Q: What does TASK give for a C vacancy near the interface of SiO2 on 4H-SiC(1-100) (0.2 Å into the 4H-SiC from interface 1, at a site bonded to 1 O + 3 Si) (remark: one site in one model; one charge is only metastable; the defect moves or rebonds away from this site; its rebonding leaves an atom further out short of a bond; not converged with the cell's size; the same calculation in HSE06 missed its lab check)?
A: The transition level above valence band of 4H-SiC (0/-2) is 3.53 eV and the transition level above valence band of 4H-SiC (-1/-2) is 3.39 eV.